Computed values

r2SCAN with HSE06 band edges predicts that nitrogen replacing sulfur (N(S)) in 10H-zinc sulfide (site 2b at 1/3 2/3 0.88, in the growth that favours it most) (remark: further charges may be stable) has an energy of defect formation with the Fermi level at the gap centre of 1.52 eV.
r2SCAN with HSE06 band edges gives nitrogen replacing oxygen (N(O)) in Li₄TaNb₃O₁₂ (space group R3) (site 9b at 0.01 0.38 0.97, in the growth that favours it most) an energy of defect formation with the Fermi level at the gap centre of 2.30 eV.